DFT results

BiAs3Se2Te4, two-dimensional (2D) nanosheet / GGA-PBE (remark: doubtful) / electron affinity 4.44 eV
HgNbSeS2, two-dimensional (2D) nanosheet / LAK / electron affinity 4.50 eV
MoSSe, sheet, +2% biaxial strain in its plane / rSCAN (remark: doubtful) / electron affinity 4.26 eV
SnSSe, sheet, +4.8% biaxial strain in its plane / SCAN (remark: doubtful) / electron affinity 5.31 eV
Sn3V2O8, two-dimensional (2D) nanosheet / revPBE / electron affinity 3.06 eV
MgGeSe2, two-dimensional (2D) nanosheet / LDA (remark: doubtful) / electron affinity 5.81 eV
ordered TiSe1.5S0.5, two-dimensional (2D) nanosheet, +4.5% biaxial strain in its plane / GGA-PBE / electron affinity 5.64 eV
BiSbSe3, two-dimensional (2D) nanosheet, +2% uniaxial strain along a shortest lattice vector, other dimensions held / r²SCAN+D3(BJ) (remark: doubtful) / electron affinity 5.17 eV
AlI3, two-dimensional (2D) nanosheet / LDA / electron affinity 3.89 eV
WMoS4, sheet / HSE / electron affinity 4.01 eV
InAlO3, two-dimensional (2D) nanosheet, on the lattice of GaAlO3 / HSE (remark: doubtful) / electron affinity 7.55 eV
SnO2, two-dimensional (2D) nanosheet / GGA-PBE / electron affinity 5.90 eV
BiIn2SbTe6, two-dimensional (2D) nanosheet / SCAN / electron affinity 5.20 eV
Sn3S2Se4, two-dimensional (2D) nanosheet, -0.8% biaxial strain in its plane / optB88-vdW (remark: doubtful) / electron affinity 5.38 eV
PbSiCS, two-dimensional (2D) nanosheet / r²SCAN (remark: doubtful) / electron affinity 3.68 eV
LaLuGeI2, two-dimensional (2D) nanosheet / HSE03 (remark: doubtful) / electron affinity 4.16 eV
GeI2, sheet, on the lattice of SnI2 / LDA / electron affinity 4.84 eV
ordered Sb2Se1.5Te1.5, two-dimensional (2D) nanosheet / GGA-PBE (remark: doubtful) / electron affinity 4.41 eV
WMoSe4, sheet, +3% biaxial strain in its plane / HSE06@PBE / electron affinity 3.89 eV
ZrSSe, two-dimensional (2D) nanosheet / GGA-PBEsol (remark: doubtful) / electron affinity 5.18 eV
Sn3PbO4, sheet, +1.6% uniaxial strain in its plane, at right angles to a shortest lattice vector, other dimensions held / HSE06@PBE (remark: doubtful) / electron affinity 2.48 eV
MoSe2, two-dimensional (2D) nanosheet, -2% biaxial strain in its plane / LAK / electron affinity 3.76 eV
Hf2ZrS6, two-dimensional (2D) nanosheet / GGA-PBEsol / electron affinity 5.26 eV
CdI2, two-dimensional (2D) nanosheet / GGA-PBEsol / electron affinity 3.85 eV